At the ωB97X-D3(BJ) level, Ta(CH3)3Cl2 + SiCl2 → Ta(SiCl2CH3)(CH3)2Cl2 (insertion, gas phase) shows a length of the reacting Ta–C bond in the first reactant of 2.14 Å, a Mayer bond index for the Ta-C bond that reacts in the first reactant of 1.10 and a Hirshfeld charge q_Ta in reactant 1 of 0.68 e.